Calculated properties

Formula, Space group, Theory, Remark, Mixing energy relative to Cs2KRbTe6 and Cs2KRbSe6 in the Cm structure [meV per atom]
ordered CsK0.5Rb0.5Te0.5Se2.5, Cm, r2SCANh, doubtful: it includes the strain energy of another functional's geometry, -26.65
Cs2KRbTe4Se2, Cm, DFT (PBEsol), -, 49.07